## orthorhombic Zr3SrBa2O9 [Pmm2]
rigid-ion Morse (force field) results
remark: doubtful; without LO-TO splitting
highest optical phonon frequency at Γ: 880 1/cm